Calculated properties

MnP-type NiSi, [001] axis strained by -3%, remaining dimensions unchanged by r2SCAN+rVV10 => theoretical band-gap energy 0.00 eV [measured: unstrained NiSi (Pnma): band gap 0 eV (metallic, no gap)]
rhombohedral Zn$_{4}$CdO$_{2}$Te$_{3}$ [R3m] by DFT-HSE06 => theoretical band-gap energy 0.00 eV